With HSE06 on r²SCAN geometries, we obtain for a Zn atom (bonded to 4 O at 1.87 to 2.20 Å) in amorphous oxide with a metal composition of In:Ga:Zn = 10:1:1 (quenched structure 1, no defects) (remark: such values missed their lab check; a learned potential made the glass) a quadrupole coupling C_Q of ⁶⁷Zn of 46.5 MHz. With optB88-vdW//rev-vdW-DF2, we obtain for the reaction Ru(C2H5)Cp(CO)2* + H* → RuCp(CO)2* + C2H6* on Ru(0001) (remark: this method puts whole depositions too far uphill) a reaction energy (each species adsorbed separately) of -0.89 eV. Calculations on the N(O)-N(O) complex in baddeleyite-type hafnium oxide (charge +3, spin 1/2, on the O site with 3 Hf at a mean 2.08 Å and the O site with 3 Hf at a mean 2.08 Å, about C1 symmetry, nucleus: O with 4 Hf at 2.14 to 2.26 Å, 2.98 Å from the atom with the most spin) with r²SCAN on HSE06 geometries (remark: in a test radical the isotropic part was over 25% off the all-electron value) yield an isotropic ¹⁷O hyperfine coupling a of -3.76 MHz and an axial ¹⁷O hyperfine coupling b (A∥ = a + 2b) of -2.45 MHz. Calculations on an O atom (bonded to 1 In, 1 Ga and 2 Zn at 1.84 to 2.30 Å) in amorphous InGaZnO4 (defect-free, quenched sample 1) with r2SCAN meta-GGA (remark: such values missed their lab check; a learned potential made the glass) yield a quadrupole coupling C_Q of ¹⁷O of -3.56 MHz and a field-gradient asymmetry η of 0.49. Calculations on the As(Si)-C(Si) complex in diamond cubic silicon in Fd-3m (spin-polarized, total moment 1 μB at charge state 0 and 0 μB at charge state -1) with HSE06 hybrid DFT (remark: the pair isn't bound at some charges; from an extrapolated curve; such barriers missed their lab check, and real ones can be far lower) yield a classical capture barrier from the configuration-coordinate curves (hole capture at charge -1) of 1.68 eV. With HISS, we obtain for a Ga vacancy with 2 added H near the amorphous SiO2/amorphous InGaZnO4 interface (2.6 angstroms inside the InGaZnO4 (amorphous) from interface 1) (remark: one site in one model; one charge is only metastable; the glass itself may hold the carrier; includes a wider rearrangement of the stack; the same calculation in HSE06 missed its lab check) a transition level above valence band of amorphous InGaZnO4 (+2/+1) of -0.41 eV. Calculations on a substitutional nitrogen impurity (N_O) in amorphous In-Ga-Zn-O of composition In:Ga:Zn = 2:1:1 (O site, original bond lengths 1.98 Å (Zn) and 2.07, 2.15, 2.28 Å (In)) with HISS (remark: a learned potential made the glass; not checked against measurements, and a related check on crystals missed; a single hole may be bound too weakly; one site in one model) yield an effective correlation energy U of -0.94 eV. With PBE0-D3(BJ), we obtain for the gas-phase reaction InH2I → InH + HI (remark: not checked against measurements) a reaction enthalpy at 298 K of 154.5 kJ/mol and a reaction entropy at 298 K and 1 bar of 119 J/(mol K). Calculations on Heusler InNi2Zr (crystal structure from r2SCAN) with r²SCAN with spin–orbit coupling yield a product ρλ of resistivity and mean free path (constant mean free path) of 10.7 ×10⁻¹⁶ Ω m². With r²SCAN-D4//ωB97X-D3(BJ), we obtain for the gas-phase dissociative ionization e⁻ + SiCl3(NMe2) → SiCl2(NMe2)⁺ + Cl + 2 e⁻ (remark: not checked against measurements) a thermochemical threshold energy at 0 K of 11.33 eV. With PBE0-D3(BJ)//ωB97X-D3(BJ), we obtain for gaseous C2F (name: fluoroethynyl radical) (remark: this method's mean absolute error is over its lab check's limit) an adiabatic electron affinity of 3.05 eV. Calculations on SiPh(OMe)3 adsorbed on TiN(111), with a full layer of O in the places of the next N, and H on one O in three (coverage 0.62 per nm², intact) with rev-vdW-DF2 (remark: not checked against measurements; an idealized termination) yield an adsorption energy (negative if bound) of -1.25 eV.